Simulation summary

Formula, Symmetry, System, Theory, Remark, Formation enthalpy [eV]
Nb10Ga3Sn3 intermetallic, P1, "neutral Va_Ga center (next to 2 Ga and 8 Nb), 32-atom supercell, elemental reference states", PET-MAD-S 1.6 (machine-learned potential), -, 3.35
CaSn2Sb, P4/mmm, "neutral Sb-on-Sn antisite, 32-atom cell, from the pure elements", PBEsol, -, 0.08
La3ScZn4, P4/mmm, "neutral Zn vacancy (5-fold site), 32-atom cell, from the pure elements", PBEsol, -, 1.23
lead gold iodide Pb2AuI7, P-1, "neutral I_i center, 30-atom supercell, elemental reference states", LDA, doubtful: it includes the strain energy of another functional's geometry, -0.18
magnesium platinum telluride MgPtTe, F-43m, "neutral Mg_Pt center, 24-atom supercell, elemental reference states", r²SCAN, -, 2.71
Ag2NaSbBr6, R3, "neutral Va_Br center (site 1 of 2), 30-atom supercell, elemental reference states", r2SCAN+D3(BJ)-ATM, -, 2.70
cadmium zinc selenide CdZn2Se3, I-4m2, "neutral Va_Cd center, 30-atom supercell, elemental reference states", PBEsol+D3(BJ), doubtful: it includes the strain energy of another functional's geometry, 3.24
ZrCu4Al8, Immm, "neutral Cu vacancy, 26-atom cell, from the pure elements", HSE06, doubtful: it includes the strain energy of another functional's geometry, 0.70
Y8SiBi3Te4, R-3m, "neutral Va_Te center (site 2 of 2), 32-atom supercell, elemental reference states", HSE06, doubtful: it includes the strain energy of another functional's geometry, 4.11
Heusler SnNi2Nb, -, "neutral Va_Nb center, 32-atom supercell, elemental reference states", OFR2, doubtful: it includes the strain energy of another functional's geometry, 0.34
FeMgCs2C6N6, Fm-3m, "neutral Va_N center, 32-atom supercell, elemental reference states", WC, doubtful: it includes the strain energy of another functional's geometry, 5.18
MoTiCN, P3, "neutral Va_N center, 36-atom supercell, elemental reference states", PBEsol, -, 2.06